Simulation summary

Compound & Case & Method & Remark & Result \\
\hline
Hf(NH3)Cl4 adsorbed on Hf/N-terminated HfN(100) & - & RPBE//rev-vdW-DF2 & the same calculation in rev-vdW-DF2 missed its lab check; the program warned about an electronic state & formation energy (against Hf(s), HCl(g), NH3(g) and H2(g)) -8.90 eV \\
N occupying the oxygen site in a-InGaZnO$_{4}$ & Fermi level at the conduction band edge, reference states ½N$_{2}$ and ½O$_{2}$, oxygen site with original nearest neighbors Ga (2.02 Å) and In (2.11, 2.16, 2.29 Å) & DD-PBE0 & a learned potential made the glass; not checked against measurements, and a related check on crystals missed; one site in one model; includes a lasting rearrangement of the glass & formation energy (charge +1) 6.30 eV \\
SiCl on Si-terminated C54 TiSi$_{2}$(111) with 17.6 preadsorbed Si atoms per nm² & lateral cell area: 1.36 nm² & optB88-vdW//rev-vdW-DF2 & the same calculation in rev-vdW-DF2 missed its lab check on clean surfaces; the surface itself rearranges; the layer rearranges into a lower form than its reference; an adsorbed state may be short-lived; the layer has a lower arrangement that the search missed; the search may have missed a lower arrangement of the layer & formation energy (against SiH4(g), HCl(g) and H2(g)) -1.53 eV; change in adsorption energy from the clean surface (positive if weaker) -0.65 eV \\
CH$_{3}$N adsorbate on Ru(0001) & - & rev-vdW-DF2 & this method missed its lab check & formation energy (against CH4(g), NH3(g) and H2(g)) -0.16 eV \\
a Si vacancy near the interface of SiO2 on Si0.75Ge0.25(001) strained to Si & 8.9 Å into the Si0.75Ge0.25 from interface 2, at a site bonded to 1 Ge + 3 Si, Fermi level at the VBM of Si0.75Ge0.25, against Si & DFT (r2SCAN) & one site in one model; not checked against measurements & formation energy (charge +2) 4.29 eV; formation energy (charge 0) 3.68 eV \\
CH3N(CH2)CCHN(CH2)CH2 adsorbed on Ni-terminated δ-Ni2Si(100) (axes b < a < c) & - & optB88-vdW//rev-vdW-DF2 & the same calculation in rev-vdW-DF2 missed its lab check & formation energy (against CH4(g), NH3(g) and H2(g)) 6.88 eV \\
interstitial O in amorphous In-Ga oxide (In:Ga = 1:2) & at a site where it rests at charge 0 as a peroxide ion, with O bonded to Ga at 1.95 Å, In at 2.36 Å, and O bonded to Ga at 1.91 Å, In at 2.17 Å, Fermi level at the conduction band minimum, against ½O2 & DD-PBE0 & a learned potential made the glass; not checked against measurements, and a related check on crystals missed; one site in one model & formation energy (charge 0) 1.33 eV \\
SiHI adsorbed on Si-terminated tetragonal WSi2(112) & - & rev-vdW-DF2 & this method missed its lab check & formation energy (against SiH4(g), HI(g) and H2(g)) -1.63 eV \\
interstitial-type H defect near the boundary of non-crystalline HfO$_{2}$ on non-crystalline SiO$_{2}$ & on the a-SiO$_{2}$ side, 0.5 Å from interface 2, bonds: 1 O at charge +1, 1 Si at charge -1, Fermi level at the valence band maximum of a-HfO$_{2}$, chemical potential from H$_{2}$ molecules & DFT (r2SCAN) & one site in one model; not checked against measurements & formation energy (charge +1) -2.64 eV; formation energy (charge -1) 3.85 eV \\
NH$_{2}$NH on Rh(111) in the presence of preadsorbed acac (1.9 ligands/nm²) & 1.57 nm² cell, acac: acetylacetonate & RPBE//rev-vdW-DF2 & the same calculation in rev-vdW-DF2 missed its lab check on clean surfaces & formation energy (against NH3(g) and H2(g)) 1.63 eV \\
Al(CH$_{3}$CH(CH$_{2}$)CH$_{3}$)2(ads) on Al$_{3}$Ta(110) (Al termination) & - & rev-vdW-DF2 & this method missed its lab check; some starts fell apart, so it may be short-lived & formation energy (against Al(s), CH4(g) and H2(g)) 4.24 eV \\
near-interfacial V_O in an amorphous Al$_{2}$O$_{3}$/InGa$_{3}$Zn$_{2}$O$_{8}$ bilayer, both layers amorphous & at a depth of 1.9 Å in amorphous Al$_{2}$O$_{3}$ from interface 2, 2-fold coordinated by Al, E$_{F}$ = E$_{VBM}$ of a-InGa$_{3}$Zn$_{2}$O$_{8}$, relative to molecular O$_{2}$ & HISS & one site in one model; not checked against measurements & formation energy (charge +1) 2.29 eV \\
near-interface O vacancy in SiO$_{2}$/Si(111) & 1.0 Å into a-SiO$_{2}$ from interface 2, 2 Si neighbors (E$_{F}$ = E$_{VBM}$ of Si, μ set by O$_{2}$ molecules) & HISS & one site in one model; not checked against measurements & formation energy (charge +1) 7.14 eV; formation energy (charge 0) 5.21 eV \\
N on O's site in amorphous In-Ga-Zn oxide (In:Ga:Zn = 2:1:2) & mean over sites, Fermi level at the conduction band minimum, against ½N2 and ½O2 & DFT (r2SCAN) & a learned potential made the glass; not checked against measurements, and a related check on crystals missed & formation energy (charge +1) 5.17 eV; formation energy (charge -1) 4.19 eV \\
CH3CNCH2 adsorbed on Al-terminated θ-CuAl2(001) & - & optB88-vdW//rev-vdW-DF2 & the same calculation in rev-vdW-DF2 missed its lab check & formation energy (against CH4(g), NH3(g) and H2(g)) 2.44 eV \\
Mo(N(CH3)2)4(NH) adsorbed on Mo/N-terminated β-Mo2N(001) & - & optB88-vdW//rev-vdW-DF2 & the same calculation in rev-vdW-DF2 missed its lab check & formation energy (against Mo(s), CH4(g), NH3(g) and H2(g)) 3.51 eV \\